## NaLiRu2O6 in C2
vdW-DF2 results
remark: doubtful: it includes the strain energy of another functional's geometry
energy of mixing from LiRuO3 and NaRuO3 in the C2/m structure: 16.17 meV/atom